DFT results

Compound  Symmetry  System  Functional  Remark  Formation energy E_f [eV]
ZnCd3Se4  P-43m  neutral Se vacancy, 32-atom cell, from the pure elements  r²SCAN  -  2.9
ordered TiSi0.875Ge0.125  C2/m  neutral Ti vacancy defect (site 1 of 3), 32-atom cell, from the pure elements  GGA-PBEsol  -  1.6
In2GaSb3  P3m1  neutral In-on-Sb antisite (next to 4 In), 24-atom cell, from the pure elements  GGA-PBEsol  -  1.2
IrNiAs  P4/nmm  neutral Ir-on-Ni antisite, 24-atom cell, from the pure elements  MACE-MPA-0 (machine-learned potential)  -  0.9
Bi3SbTe6  Cm  neutral Bi vacancy defect (site 1 of 3), 30-atom cell, from the pure elements  DFT-LDA  doubtful: it includes the strain energy of another functional's geometry  2.7
TiNi5  F-43m  neutral Ni-on-Ti antisite, 24-atom cell, Ni-rich  r²SCAN  -  2.0
ordered Sn0.5Ge0.5O2  P2/c  neutral Sn vacancy defect, 24-atom cell, from the pure elements  GGA-PBEsol  -  11.2
TaWS2Se2  P-6m2  neutral S-on-Se antisite, 24-atom cell, from the pure elements  PET-OMAD-S (machine-learned potential)  doubtful: it includes the strain energy of another functional's geometry  -0.5
GaBSb2  R3m  neutral Sb-on-B antisite, 28-atom cell, from the pure elements  GGA-PBE  doubtful: it includes the strain energy of another functional's geometry  1.0
alpha-LiH2N  I-4  neutral H vacancy defect (site 1 of 2), 64-atom cell, from the pure elements  GGA-PBEsol  -  2.6
ordered InP0.5As0.5  P3m1  neutral P vacancy defect, 36-atom cell, from the pure elements  GGA-PBEsol  doubtful  2.2
ordered Ta0.5Nb0.5Ru3  P4/mmm  neutral Ru-on-Ta antisite, 32-atom cell, from the pure elements  SevenNet-0 (machine-learned potential)  -  1.4
ordered SnS1.5Te0.5  R-3m  neutral H in an interstitial position, 24-atom cell, from the pure elements  SevenNet-l3i5 (machine-learned potential)  -  0.1
CaN2  I4/mmm  neutral N vacancy defect, 24-atom cell, N-rich  PET-MAD-S 1.6 (machine-learned potential)  -  0.4
RuCuAl4  P4/mmm  neutral Ru-on-Al antisite, 24-atom cell, from the pure elements  GGA-PBEsol  -  0.8
HfTiSe2Te2  P3m1  neutral Te-on-Se antisite (next to 3 Ti), 24-atom cell, from the pure elements  PET-OMat-S (machine-learned potential)  doubtful: it includes the strain energy of another functional's geometry  0.7